Crystal & Space group & System & Method & Result \\
\hline
Sc3C2 & R-3m & - & MACE-MPA-0 (machine-learned potential) & bulk modulus K 66 GPa \\
C14H24N2NiO15P4 & C2/c, #15 & -1% biaxial strain in the (001) plane & HSE06 hybrid DFT & computed energy band gap 4.1 eV \\